Calculated properties

Formula; Space group; System; Functional; Remark; Result
decomposition of adsorbed SiH3N(CH3)2 to adsorbed SiH2N(CH3)2 and adsorbed H on silicon-terminated C54 TiSi2(111) with 13.2 preadsorbed fluorine atoms per square nanometer; -; simulation cell of 1.36 nm² in the surface plane; harmonic transition-state theory on RPBE//rev-vdW-DF2; "the layer has a lower arrangement that the search missed; the barrier may be too high, as the path starts above the reactants' lowest state; the surface itself rearranges; counts from the reactant's rearranged layer; the top may be too high, as its layer is in a higher form than the reactant's; the search may have missed a lower arrangement of the layer; may include a further rebuilding of the surface; the layer is metastable; any barrier to entering the layer is left out; may be too fast, as any rise to the separated fragments isn't counted"; base-10 logarithm of the reaction probability per incident gas molecule at 300 °C, if not blocked by the layer -11.5
Sn at the coincidence interface of Cu(111) with two sheets of 2H-MoS2; -; solute occupying an Cu site 1.2 Å from the interface plane, one per 1.04 nm², surface cells matched 19:12, rotated by 6.6°, MoS2 strained -0.2% and -0.2%; r2SCAN+rVV10; "not checked against measurements; an idealized interface, with no sites tried inside the MoS2"; segregation energy relative to a substitutional site in bulk Cu (negative = favorable segregation) 0.13 eV
rutile-structured TiO2 with Ti-site co-substitution of 1 B and 1 Ta per 16-f.u. supercell; -; most stable configuration found, cell and ions fully relaxed, P1 symmetry, ideal rutile axes (a ≤ b); GGA-PBEsol; "the same calculation in r2SCAN+rVV10 missed its lab check; the rutile cell can't hold a distortion that may lower it; the cell is polar, so this may be a frozen ferroelectric's response; undoped rutile TiO2 comes out much too soft"; "soft TO mode frequency for E ∥ a 60 cm⁻¹; frequency of the b-polarised soft phonon 60 cm⁻¹; soft-mode frequency ωs in the c direction 65 cm⁻¹; soft-mode fraction of the ionic dielectric constant along a 0.38; soft-mode fraction of the ionic dielectric tensor component ε_ion,bb 0.31; soft-mode fraction of the ionic dielectric constant along c 0.45"
reaction of Pt(CH2CHCH2)2 with CH3SH to form Pt(CH2CHCH2)(CH3S) and CH3CHCH2 in the gas phase; -; -; ωB97X-D3(BJ); -; "Pt–C interatomic distance for the bond that reacts in the first reactant 2.11 Å; Pt–C Mayer bond order in the first reactant (reacting bond) 1.77; Hirshfeld charge q_Pt in reactant 1 0.27 e; separation between the H and S atoms of the second reactant's reacting bond 1.34 Å; Mayer bond index for the H-S bond that reacts in the second reactant 0.98"
O-precovered Ru(0001) (0.25 ML, hcp sites, 2×2); -; "C atom (in CH3; bonded to 3 H, and to Ru of the surface) of reacted Hf(MeCp)2Me(OMe) (split into C13H17HfO (on O) and CH3 (on Ru)), 0.57 nm⁻² coverage"; PBEsol ΔSCF on r2SCAN+rVV10 geometries; "its lab check passed, but had no case like this; other products may be lower"; C 1s core-level binding energy (CLBE, Fermi-level reference, aligned to one measured peak) 282.69 eV
reaction Si3H8* → SiH3SiH2* + SiH3* on Ru/Si-terminated CsCl-type RuSi(110) precovered with 6.2 CO per nm²; -; simulation cell of 0.97 nm² in the surface plane; RPBE//rev-vdW-DF2; "the barrier may be too high, as the path starts above the reactants' lowest state; the saddle has no imaginary mode on a rigid slab; the surface itself rearranges"; "reverse activation energy relative to the separately adsorbed products 2.02 eV; apparent activation barrier, referenced to the gas-phase reactant 1.59 eV"
the gas-phase abstraction SiH(CH3)3 + CH3 → Si(CH3)3 + CH4; -; -; PW6B95-D3(BJ)//ωB97X-D3(BJ); the same calculation in ωB97M-V missed its lab check on activation energies; activation enthalpy ΔH‡ at 298 K for the doublet pathway from isolated reactants 25.3 kJ/mol
H elimination from adsorbed Si2H6 to adsorbed SiH3SiH2 on Si-terminated CoSi2(111) carrying 2.7 Cp/nm²; -; simulation cell of 1.49 nm² in the surface plane; optB88-vdW//rev-vdW-DF2; "the same calculation in rev-vdW-DF2 missed its lab check on clean surfaces' barriers; the barrier may be far too high, as the path may not begin at the reactant's lowest pose; the layer rearranges into a higher form than its reference, and a lower one may exist; the search may have missed a lower arrangement of the layer; DFT didn't follow the whole path"; "forward barrier Ea,fwd, referenced to the adsorbed reactant 0.36 eV; apparent activation barrier, referenced to the gas-phase reactant -0.12 eV"
4H-SiC; P63mc; Sc_Si–Be_Si pair, 4H polytype, charge -1, on the Si site with 4 C at 1.88 to 1.89 Å, atom: C with 1 Be at 1.77 Å, 2 Si at 1.87 to 1.88 Å and 1 Sc at 2.21 Å, 1.8 Å from the defect; PBEsol ΔSCF on r2SCAN geometries; "such values missed their lab check; HSE06 may give another structure; less sure, as charge may have moved towards the hole"; "C 1s core-level shift relative to the same site in the perfect crystal -0.71 eV; C 1s core-level binding energy shift relative to the average over C sites in the perfect crystal -0.74 eV"
the gas-phase ligand exchange Pt(CH2CHCH2)2 + SiH3N(CH3)2 → Pt(CH2CHCH2)(N(CH3)2) + SiH3CH2CHCH2; -; -; ωB97X-D3(BJ); -; "Pt–C interatomic distance for the bond that reacts in the first reactant 2.11 Å; Pt–C Mayer bond order in the first reactant (reacting bond) 1.77; Hirshfeld charge q_Pt in reactant 1 0.27 e; separation between the Si and N atoms of the second reactant's reacting bond 1.72 Å; Mayer bond index for the Si-N bond that reacts in the second reactant 1.11; q_Hirshfeld(Si) in reactant 2 0.34 e"
α-cristobalite SiO2(101) with 4.9 single silanols per nm²; -; "reaction Ta-O-H* + GaMe3 → Ta-O-GaMe2* + CH4 (next cycle's ligand exchange; following O-H* + TaCl5 → O-TaCl4* + HCl and then O-TaCl4* + H2O → O-TaCl3(OH)* + HCl and then O-TaCl3(OH)* + H2O → O-TaCl2(OH)2* + HCl and then O-TaCl2(OH)2* + H2O → O-TaCl(OH)3* + HCl and then O-TaCl(OH)3* + H2O → O-Ta(OH)4* + HCl; the grafted Ta is bonded to one O and one OH of the surface), 1.63 nm² cell"; transition-state theory on rev-vdW-DF2//r2SCAN+rVV10; "r2SCAN+rVV10 missed its lab check on barriers; other bonds change too"; "log10(k/s⁻¹) from the adsorbed state at 300 °C 7.1; log10(k/s⁻¹) from the adsorbed state at 400 °C 7.8"
gas-phase ion-pair formation e⁻ + Si(OMe)3(Me-amd) → Si(OMe)3⁺ + Me-amd⁻ + e⁻; -; Me-amd: N,N'-dimethylacetamidinato; ωB97M-V//ωB97X-D3(BJ); not checked against measurements; 0 K thermochemical threshold energy 8.78 eV
Si(111) with a full monolayer of Cl, one bound to each top Si atom; -; "surface Si atom (bonded to 3 Si, and to Si of the adsorbate; 1.9 Å below the adsorbate-free surface's top heavy atom) beside reacted Si2H6 (split into SiH3 (on Si) and ClH3Si (with Cl from the slab, with no bond to the surface)), 0.87 nm⁻² coverage"; PBEsol ΔSCF on r2SCAN+rVV10 geometries; "its lab check passed, but had no case like this; other products may be lower"; "EB(Si 2p3/2) (adsorbate-free surface E_vac = 0, calibrated to one experimental line) 105.06 eV; Si 2p3/2 core-level shift with respect to the substrate line -0.08 eV"
amorphous In-Zn oxide (In:Zn = 1:5); -; "O atom (neighbours Zn at 1.89 Å (which has 4 O), Zn at 1.95 Å (4 O), Zn at 1.97 Å (4 O), Zn at 2.07 Å (4 O); 3.86 Å from the defect) at an O vacancy (charge 0; the missing O was bonded to 2 In and 2 Zn; nearest metals In at 1.5 Å, Zn at 2.0 Å, In at 2.5 Å, Zn at 2.5 Å and Zn at 3.3 Å)"; r2SCAN ΔSCF; "not checked against measurements; a learned potential made the glass; includes a lasting rearrangement of the glass"; XPS chemical shift ΔEb of the O 1s level relative to its mean in the defect-free film -0.04 eV
bilayer of α-In2Se3-type Al2Te3 (fourfold side down) in AbBcA AcCbA stacking; -; site letters run upward through the stack, cations lowercase and anions uppercase; rev-vdW-DF2; "not checked against measurements; rough, as the gap is nearly or fully closed; sensitive to the choice of valence shells"; "energy relative to the AbBcA BaAcB stacking 93.53 meV per unit cell; vertical separation between the closest atomic planes of neighboring layers 4.191 Å"
MoF5* dissociation into MoF4* and F* on the Si-terminated (112) surface of tetragonal MoSi2 with 19.4 preadsorbed Mo atoms per nm²; -; simulation cell of 1.24 nm² in the surface plane; RPBE//rev-vdW-DF2; "the surface itself rearranges; the barrier may be far too high, as the top wasn't joined to the reactant; no saddle, as the path falls straight to the products; further bonds break past the saddle"; maximum energy along the proposed reaction path, relative to the gas-phase reactant -3.94 eV